Calculated properties

crystal; symmetry; system; theory; mean lateral strain ε_lat [%]
LN-type SnZnO3; -; ε_[0001] = +1.5%, uniaxial; r²SCAN; -0.388
Al2InNP2; #119; ε_[001] = -1.5%, uniaxial; r²SCAN; 0.473
AuCuBa2; #194; ε_[1-100] = +0.75%, uniaxial; r²SCAN; -0.215
CoTa4Si; #97; ε_[110] = -1.6%, uniaxial; r²SCAN; 0.459
hexagonal CdS; -; ε_[1-100] = -2.25%, uniaxial; HSE06; 0.791
VZn2AcN4; #121; ε_[001] = -2%, uniaxial; r²SCAN; 0.594
ordered In0.5Ga0.5N; #156; ε_[0001] = -3%, uniaxial; r²SCAN; 0.845
BaSiO3; R-3m; -3% uniaxial strain along [1-100]; r²SCAN; 0.693